DFT results

We ran PBE on fluorite-type F₂Mg and found that its relative total energy (Pa3̄ phase taken as zero) is 93.73 meV atom⁻¹.
When fluorite O₂Ru is calculated with r²SCAN, the relative total energy (Pa3̄ phase taken as zero) is 85.27 meV atom⁻¹.